Calculated properties

orthorhombic-phase (100) Hf0.5Zr0.5O2 on top of a-SiO2, Zr atom (bonded to 6 O at 2.07 to 2.59 Å; 2.0 Å from the defect's centre; 6.1 Å into the orthorhombic Hf0.5Zr0.5O2 from the interface) at an O vacancy (charge -2; 4.5 Å into the orthorhombic Hf0.5Zr0.5O2 from the interface) in a stack | r²SCAN ΔSCF on HSE06 geometries (remark: atoms' shifts narrowly missed their lab check; one small model of the interface; the alloy is an ordered stand-in) | Zr 3d core-level shift vs. the average line in pristine orthorhombic Hf0.5Zr0.5O2 -2.25 eV